* a free-standing (100) film of 8 cation layers cut from tetragonal (P42/nmc) Hf0.5Zr0.5O2, indexed on a 3.6 × 3.6 × 5.2 Å cell, Hf and Zr in alternate planes, with 1 NH3 taken up on each face per 37 Å² cell: LDA on r²SCAN+rVV10 geometries (remark: not checked against measurements; it may have no barrier to the lower form; sensitive to the arrangement of H; only metastable) size of the vacuum-level shift from one face to the other 0.00 eV
* a free-standing (100) film of 6 cation layers cut from α-PbO2-type (Pbcn) TiO2, indexed on a 4.5 × 5.5 × 4.9 Å cell, with 3 H2O taken up on each face per 27 Å² cell: PBEsol on r²SCAN+rVV10 geometries (remark: not checked against measurements; some molecules are loosely bound and turn easily; sensitive to the arrangement of H) size of the vacuum-level shift from one face to the other 0.02 eV